Calculated properties

Within derived from HSE06, and from the study of doping limits (r2SCAN+rVV10, against HSE06's band edges), Hg2CdSeS2 in I-4m2 is found to have a span between the two doping limits of 1.35 eV.